We ran r²SCAN molecular dynamics on the recoil ejection of SiF from the surface of (111)-oriented Si slab terminated with one H per top atom and then given 7.8 F-for-H substitutions per nm² (SiF group with 3 Si–Si bonds to the solid and its Si at 1.61 Å below the outermost atom, launched as a whole with 7.607 eV along the outward normal, 1.15 nm² surface cell, T = 0 K, single trajectory) and found that its surface-normal KE of SiF at 9.45 fs is 6.70 eV, its surface-normal KE of SiF at 20.08 fs is 4.58 eV, its surface-normal KE of SiF at 33.8 fs is 2.56 eV, its surface-normal KE of SiF at 50.38 fs is 1.90 eV, its surface-normal KE of SiF at 68.99 fs is 1.46 eV and its surface-normal KE of SiF at 91.88 fs is 1.11 eV.
We ran r²SCAN molecular dynamics on the recoil ejection of SiF from the surface of restructured variant of non-crystalline Si3N4 carrying both NH and F (single trajectory, recoil energy 16.52 eV, whole SiF group kicked along the outward surface normal, 3 Si–N bonds to the surface, group's Si atom 1.49 Å below the topmost atom, 1.16 nm² cell, 0 K) (remark: a learned potential made the glass) and found that its surface-normal KE of SiF at 81.41 fs is 1.42 eV and its surface-normal KE of SiF at 103.91 fs is 1.09 eV.